monoclinic CaMnNbN3 [Cc, No. 9] / r²SCAN / bulk modulus B0: 115 GPa
rhombohedral PbNiO3 [R-3, No. 148] / r²SCAN+U / bulk modulus B0: 157 GPa
monoclinic Zn3TeO6 [C2/c, No. 15] / r²SCAN / bulk modulus B0: 152 GPa
triclinic LiMg2CoFeS5 [P1, No. 1] / r²SCAN / bulk modulus B0: 55 GPa
trigonal Li2Fe2Ru2O9 [P3c1, No. 158] / r²SCAN / bulk modulus B0: 169 GPa
rhombohedral CsRb2TlAt4 [R-3m, No. 166] / r²SCAN+rVV10 / bulk modulus B0: 15 GPa
tetragonal HfTi3Fe2Pd3Sn4 [P4_2mc, No. 105] / r²SCAN / bulk modulus B0: 126 GPa
triclinic Rb3Li4TlCo6W4O22 [P1, No. 1] / r²SCAN+U / bulk modulus B0: 44 GPa
C14 ZrAl2 [P63/mmc] / PBEsol / bulk modulus B0: 120 GPa
monoclinic InGaS3 [Cc, No. 9] / r²SCAN / bulk modulus B0: 28 GPa
hexagonal NbFeB [P-62m, No. 189] / r²SCAN / bulk modulus B0: 238 GPa
orthorhombic InAlAs2 [Pna2_1, No. 33] / r²SCAN / bulk modulus B0: 66 GPa